First-principles data

compound	symmetry	method	result
Ta2CoAs	#38	r²SCAN	average net Bader charge per Ta atom 0.98 e; average net Bader charge per Co atom -0.72 e; average net Bader charge per As atom -1.23 e
Hf2AgZn3	Fmmm	r²SCAN	average net Bader charge per Hf atom 1.34 e; average net Bader charge per Ag atom -1.04 e; average net Bader charge per Zn atom -0.55 e
YbPdH3	#221	r²SCAN	average net Bader charge per Yb atom 1.50 e; average net Bader charge per Pd atom -0.43 e; average net Bader charge per H atom -0.36 e
Y2Pt2Sn	#65	r²SCAN	average net Bader charge per Y atom 1.75 e; average net Bader charge per Pt atom -1.41 e; average net Bader charge per Sn atom -0.68 e
TlInCr2O8	P-3m1	r²SCAN	average net Bader charge per Tl atom 0.92 e; average net Bader charge per In atom 2.14 e; average net Bader charge per Cr atom 2.22 e; average net Bader charge per O atom -0.94 e
YScIn	#107	r²SCAN	average net Bader charge per In atom -1.69 e
Ba3Ge2Bi2	#71	r2SCAN+rVV10	average net Bader charge per Ba atom 1.23 e; average net Bader charge per Ge atom -0.68 e; average net Bader charge per Bi atom -1.16 e
Zr6CBr12	#148	r2SCAN+rVV10	average net Bader charge per Zr atom 1.74 e; average net Bader charge per C atom -2.52 e; average net Bader charge per Br atom -0.66 e
LaIr2Si4	Pnma	r²SCAN	average net Bader charge per La atom 1.43 e; average net Bader charge per Ir atom -1.77 e; average net Bader charge per Si atom 0.53 e
Sc4C2TeS	#187	r²SCAN	average net Bader charge per Sc atom 1.73 e; average net Bader charge per C atom -2.20 e; average net Bader charge per Te atom -1.09 e; average net Bader charge per S atom -1.41 e
Ir4SiP	#123	r²SCAN	average net Bader charge per Ir atom -0.55 e; average net Bader charge per Si atom 1.90 e; average net Bader charge per P atom 0.31 e
K2ZnGeO4	Pca21	r²SCAN	average net Bader charge per K atom 0.85 e; average net Bader charge per Zn atom 1.31 e; average net Bader charge per Ge atom 2.40 e; average net Bader charge per O atom -1.35 e
Ti8PdCu3	#123	r²SCAN	average net Bader charge per Pd atom -1.27 e; average net Bader charge per Cu atom -1.19 e
C10H14N2O6S2	#14	r2SCAN+rVV10	average net Bader charge per C atom -0.05 e; average net Bader charge per H atom 0.33 e; average net Bader charge per O atom -1.41 e; average net Bader charge per N atom -1.21 e; average net Bader charge per S atom 3.39 e
Y3Ni2Sn7	#65	r²SCAN	average net Bader charge per Y atom 1.60 e; average net Bader charge per Ni atom -0.64 e; average net Bader charge per Sn atom -0.50 e
CoFe2PaO6	#7	r2SCAN+U	average net Bader charge per Co atom 1.42 e; average net Bader charge per Fe atom 1.68 e; average net Bader charge per Pa atom 2.92 e; average net Bader charge per O atom -1.28 e
La2MnAuC	#123	r²SCAN	average net Bader charge per La atom 1.52 e; average net Bader charge per Mn atom 0.39 e; average net Bader charge per Au atom -1.57 e; average net Bader charge per C atom -1.87 e
Ag2Au4Zn5	C2/m	r²SCAN	average net Bader charge per Ag atom 0.01 e; average net Bader charge per Au atom -0.64 e; average net Bader charge per Zn atom 0.51 e
SrAgGa2Si	#44	r²SCAN	average net Bader charge per Sr atom 1.37 e; average net Bader charge per Ag atom -0.46 e; average net Bader charge per Ga atom -0.15 e; average net Bader charge per Si atom -0.61 e
Ca2PdZn2P3	P63/mmc	r²SCAN	average net Bader charge per Ca atom 1.45 e; average net Bader charge per Pd atom -0.57 e; average net Bader charge per Zn atom 0.63 e; average net Bader charge per P atom -1.20 e
orthorhombic CuGeO3	-	r2SCAN+rVV10	average net Bader charge per Cu atom 1.25 e; average net Bader charge per Ge atom 2.46 e; average net Bader charge per O atom -1.24 e
YIr2Si4	#62	r²SCAN	average net Bader charge per Y atom 1.67 e; average net Bader charge per Ir atom -2.11 e; average net Bader charge per Si atom 0.64 e
K3PuSe4	P2/c	r2SCAN+rVV10	average net Bader charge per K atom 0.80 e; average net Bader charge per Pu atom 1.79 e; average net Bader charge per Se atom -1.05 e
SrPtGeO5	C2/c	r²SCAN	average net Bader charge per Sr atom 1.66 e; average net Bader charge per Pt atom 1.68 e; average net Bader charge per Ge atom 2.42 e; average net Bader charge per O atom -1.15 e